anatase-type GeO$_2$ (stress-free, space group I41/amd, the ideal anatase cell's axes a ≤ b, single domain at 0 K and fixed strain) was studied in DFT (PBEsol) (remark: the same calculation in r2SCAN+rVV10 missed its lab check), where its static permittivity along a equals 13.7, its static permittivity along b equals 13.7 and its static permittivity along c equals 8.37. Within DFT-LDA, the Ruddlesden–Popper (RP) compound Sr$_5$Ti$_4$O$_{13}$ (stress-free, space group Ccce, the ideal Ruddlesden-Popper cell's axes a ≤ b, single domain at 0 K and fixed strain) (remark: the same calculation in r2SCAN+rVV10 missed its lab check; functionals disagree over twofold along one direction; functionals disagree on whether it's polar; the soft mode is very sensitive to the pseudopotentials) is found to have a static permittivity along a of 288, a static permittivity along b of 288 and a static permittivity along c of 44.3. Within DFT-LDA, perovskite-type CaZrO$_3$ (Pnma cell relaxed at zero pressure then held fixed, pseudocubic frame with a ≤ b ≤ c, single-domain state at 0 K) is found to have a static permittivity along a of 52.5, a static permittivity along b of 28.1 and a static permittivity along c of 28.1. Within r2SCAN+rVV10 with PBEsol's Born charges and ε∞, perovskite-type GdAlO$_3$ (Pnma cell relaxed at zero pressure then held fixed, pseudocubic frame with a ≤ b ≤ c, single-domain state at 0 K) is found to have a static permittivity along a of 16.8, a static permittivity along b of 17.9 and a static permittivity along c of 17.9. Sr$_3$Ti$_2$O$_7$:Hf (Ruddlesden-Popper structure, 2 Hf in place of Ti per 2 f.u.) (lowest arrangement found, stress-free, space group Cc, the ideal Ruddlesden-Popper cell's axes a ≤ b, single domain at 0 K and fixed strain) was studied in r2SCAN+rVV10 with its own Born charges and ε∞ (remark: this method missed its lab check; the cell is polar, so this may be a frozen ferroelectric's response), where its static permittivity along a equals 75.0, its static permittivity along b equals 75.0 and its static permittivity along c equals 18.8. anatase-type TiO$_2$ (stress-free, space group I41/amd, the ideal anatase cell's axes a ≤ b, single domain at 0 K and fixed strain) was studied in r2SCAN+rVV10 with PBEsol's Born charges and ε∞ (remark: this method missed its lab check), where its static permittivity along a equals 57.7, its static permittivity along b equals 57.7 and its static permittivity along c equals 27.7. Within DFT-LDA, perovskite PbTiO3 (stress-free, space group P4mm, pseudocubic axes a ≤ b ≤ c, single domain at 0 K and fixed strain) (remark: the same calculation in r2SCAN+rVV10 missed its lab check; functionals give different forms of the perovskite cell; the cell is polar, so this may be a frozen ferroelectric's response) is found to have a static permittivity along a of 170, a static permittivity along b of 170 and a static permittivity along c of 32.1. Within r2SCAN+rVV10 with PBEsol's Born charges and ε∞, the Ruddlesden–Popper (RP) compound Sr$_4$Hf$_3$O$_{10}$ (stress-free, space group P21/c, the ideal Ruddlesden-Popper cell's axes a ≤ b, single domain at 0 K and fixed strain) (remark: the Ruddlesden-Popper cell can't hold tilts that may lower it) is found to have a static permittivity along a of 28.0, a static permittivity along b of 28.0 and a static permittivity along c of 18.9. Within DFT (PBEsol), perovskite-type PrScO$_3$ (Pnma cell relaxed at zero pressure then held fixed, pseudocubic frame with a ≤ b ≤ c, single-domain state at 0 K) is found to have a static permittivity along a of 25.2, a static permittivity along b of 25.4 and a static permittivity along c of 25.4. Within r2SCAN+rVV10 with its own Born charges and ε∞, perovskite-type SrSnO$_3$ (Pnma cell relaxed at zero pressure then held fixed, pseudocubic frame with a ≤ b ≤ c, single-domain state at 0 K) is found to have a static permittivity along a of 16.8, a static permittivity along b of 15.7 and a static permittivity along c of 15.7. Within r2SCAN+rVV10 with PBEsol's Born charges and ε∞, Ruddlesden-Popper Sr2TiO4 (stress-free, space group I4/mmm, the ideal Ruddlesden-Popper cell's axes a ≤ b, single domain at 0 K and fixed strain) (remark: this method missed its lab check) is found to have a static permittivity along a of 70.4, a static permittivity along b of 70.4 and a static permittivity along c of 18.9. SrTiO$_3$ (perovskite, 4 f.u. cell, 1 Ga in place of Ti, 1 F in place of O) (stress-free Pm cell, most stable ordering found, pseudocubic frame with a ≤ b ≤ c, single-domain state at 0 K, strain held fixed) was studied in r2SCAN+rVV10 with its own Born charges and ε∞ (remark: this method missed its lab check; the cell is polar, so this may be a frozen ferroelectric's response; omits the quantum motion that keeps real SrTiO3 non-polar), where its static permittivity along a equals 77.6, its static permittivity along b equals 68.1 and its static permittivity along c equals 71.4. SrTiO$_3$ (perovskite, 4 f.u. cell, 1 La in place of Sr, 1 Al in place of Ti) (lowest-energy configuration found, (001) film under 0% biaxial strain, space group P1, pseudocubic axes with a ≤ b, single domain, constant strain, 0 K) was studied in r2SCAN+rVV10 with its own Born charges and ε∞ (remark: this method missed its lab check; for one orientation of the dopants; the cell is polar, so this may be a frozen ferroelectric's response; omits the quantum motion that keeps real SrTiO3 non-polar), where its static permittivity along a equals 103, its static permittivity along b equals 286 and its static permittivity along c equals 58.1. perovskite-type LaGaO$_3$ (Pnma cell relaxed at zero pressure then held fixed, pseudocubic frame with a ≤ b ≤ c, single-domain state at 0 K) was studied in r2SCAN+rVV10 with its own Born charges and ε∞, where its static permittivity along a equals 24.0, its static permittivity along b equals 26.6 and its static permittivity along c equals 26.6. Ruddlesden-Popper Ba3Ti2O7 (stress-free, space group Fmm2, the ideal Ruddlesden-Popper cell's axes a ≤ b, single domain at 0 K and fixed strain) was studied in DFT (PBEsol) (remark: the same calculation in r2SCAN+rVV10 missed its lab check; functionals disagree over twofold along one direction; functionals disagree on how polar it is; the cell is polar, so this may be a frozen ferroelectric's response), where its static permittivity along a equals 70.6, its static permittivity along b equals 70.6 and its static permittivity along c equals 28.7. Ruddlesden-Popper Sr3Sn2O7 (stress-free, space group Cmc21, the ideal Ruddlesden-Popper cell's axes a ≤ b, single domain at 0 K and fixed strain) was studied in r2SCAN+rVV10 with PBEsol's Born charges and ε∞ (remark: not checked against measurements), where its static permittivity along a equals 17.5, its static permittivity along b equals 17.5 and its static permittivity along c equals 12.5. Within DFT (PBEsol), Ruddlesden-Popper Sr3Zr2O7 (stress-free, space group Cmc21, the ideal Ruddlesden-Popper cell's axes a ≤ b, single domain at 0 K and fixed strain) (remark: not checked against measurements) is found to have a static permittivity along a of 32.5, a static permittivity along b of 32.5 and a static permittivity along c of 19.1. Within r2SCAN+rVV10 with its own Born charges and ε∞, a (001) superlattice of rutile TiO2 and SnO2 (2 and 2 cation planes in turn, stress-free, space group P-421m, the ideal rutile cell's axes a ≤ b, single domain at 0 K and fixed strain) (remark: this method missed its lab check; undoped rutile TiO2 comes out much too soft) is found to have a static permittivity along a of 72.5, a static permittivity along b of 72.5 and a static permittivity along c of 19.7. perovskite CaSnO3 (stress-free, space group Pnma, pseudocubic axes a ≤ b ≤ c, single domain at 0 K and fixed strain) was studied in r2SCAN+rVV10 with its own Born charges and ε∞, where its static permittivity along a equals 20.3, its static permittivity along b equals 13.3 and its static permittivity along c equals 13.3. Within r2SCAN+rVV10 with its own Born charges and ε∞, perovskite-type LaAlO$_3$ (stress-free, space group Imma, pseudocubic axes a ≤ b ≤ c, single domain at 0 K and fixed strain) (remark: its symmetry isn't settled) is found to have a static permittivity along a of 25.4, a static permittivity along b of 25.7 and a static permittivity along c of 25.8. the Ruddlesden–Popper (RP) compound Ca$_3$Ti$_2$O$_7$ (stress-free, space group Cmc21, the ideal Ruddlesden-Popper cell's axes a ≤ b, single domain at 0 K and fixed strain) was studied in r2SCAN+rVV10 with its own Born charges and ε∞ (remark: this method missed its lab check; the cell is polar, so this may be a frozen ferroelectric's response), where its static permittivity along a equals 89.7, its static permittivity along b equals 89.7 and its static permittivity along c equals 24.9. Within r2SCAN+rVV10 with PBEsol's Born charges and ε∞, the Ruddlesden–Popper (RP) compound Sr$_4$Zr$_3$O$_{10}$ (stress-free, space group P21/c, the ideal Ruddlesden-Popper cell's axes a ≤ b, single domain at 0 K and fixed strain) (remark: the Ruddlesden-Popper cell can't hold tilts that may lower it) is found to have a static permittivity along a of 32.5, a static permittivity along b of 32.5 and a static permittivity along c of 21.0. TiO$_2$:Be (rutile, 1 Be_Ti + 1 V_O in 8 f.u.) (most stable of the configurations considered, sp. gr. P1, a ≤ b (ideal rutile axes), single domain at 0 K, cell fixed at its stress-free shape and volume) was studied in r2SCAN+rVV10 with its own Born charges and ε∞ (remark: this method missed its lab check; the cell is polar, so this may be a frozen ferroelectric's response; undoped rutile TiO2 comes out much too soft), where its static permittivity along a equals 43.3, its static permittivity along b equals 46.0 and its static permittivity along c equals 50.4. Within r2SCAN+rVV10 with PBEsol's Born charges and ε∞, perovskite-type YAlO$_3$ (Pnma cell relaxed at zero pressure then held fixed, pseudocubic frame with a ≤ b ≤ c, single-domain state at 0 K) is found to have a static permittivity along a of 16.4, a static permittivity along b of 16.8 and a static permittivity along c of 16.8.